the zinc silicide Zn2Si (Fm-3m) was studied in DFT (PBEsol), where its lowest zone-center optical phonon frequency (negative if imaginary) equals 138.4 cm⁻¹.
Within r2SCAN meta-GGA, LiLa2CuO2S2 (P-4m2) (+1.6% biaxial strain in the (100) plane, other dimensions held) (remark: without LO-TO splitting) is found to have a highest Γ-point phonon frequency of 476 cm⁻¹.
TlHF2 (R-3m) (+1% uniaxial strain along [0001]) was studied in r2SCAN meta-GGA, where its lowest zone-center optical phonon frequency (negative if imaginary) equals 50.75 cm⁻¹, its ⟨ε∞⟩ equals 2.377, its mean long-wavelength refractive index equals 1.542 and its signed birefringence (nε − nω) equals -0.021.
Ru2Rh4InGa5 intermetallic (I4/mmm) was studied in DFT (PBEsol), where its longitudinal sound velocity vl (polycrystalline) equals 5.466 km/s, its S-wave velocity of the polycrystalline material equals 2.798 km/s and its Debye temperature ΘD from the average sound velocity equals 388.6 K.
Within rVV10, Sb3ScSe2S2Te2 (Cm) is found to have a formation energy of -0.62 eV/atom.
CaGaAlSe2S2 (P21) (+0.8% biaxial strain in the (010) plane) was studied in r2SCAN meta-GGA, where its strain perpendicular to the (010) plane equals -0.365 %.
Within HSE06 hybrid DFT, the rubidium beryllium oxide Rb2BeO2 (Ibam) (remark: without LO-TO splitting) is found to have a highest Γ-point phonon frequency of 795 cm⁻¹.
Within MACE-MPA-0 (machine-learned potential), InB3P2As2 (Amm2) is found to have a bulk modulus B0 of 110 GPa.
the barium lanthanum zirconium oxide BaLaZr2O5 (P4/mmm) was studied in MACE-MPA-0 (machine-learned potential), where its atomic volume equals 15.8 Å^3/atom.
the lithium sulfide LiS8 (P-1) (at 6 GPa) was studied in DFT-LDA, where its DOS near EF (about ±0.2 eV) equals 0.210 states/eV per atom.
AgSnSb (F-43m) (+2.25% uniaxial strain along [001]) was studied in r2SCAN+rVV10, where its strain energy Es equals 2.282 meV per atom and its σ_uniaxial (tensile > 0) equals 1.185 GPa.
Within HSE06 hybrid DFT, Mg3BN3 (magnesium boron nitride) (P4/mmm) (started as P4/mmm) is found to have a computed lowest direct bandgap of 1.427 eV.
Within CHGNet 0.3.0 (machine-learned potential), the barium lead lutetium oxide BaPbLu4O8 (Amm2) is found to have an atomic volume of 14.9 Å^3/atom.
Within r2SCAN+D3(BJ)-ATM, SrZrSO6 (P312) is found to have a computed energy gap of 2.87 eV.
Within r2SCAN meta-GGA, BaSrNb2O6 (Fm-3m) (at 10 GPa) is found to have a lowest zone-center optical phonon frequency (negative if imaginary) of 63.55 cm⁻¹.
Within r2SCAN meta-GGA, Ag2HgSnS2Te2 (Fmm2) is found to have a highest Γ-point phonon frequency of the simulation cell of 295.2 cm⁻¹.